Crystal	Space group	Case	Method	Volume [Å³ per atom]
Co3 Ge1 Nb3 Si2 Sn1	Pm	-1% axial strain in the [100] direction	DFT-PBEsol	15.2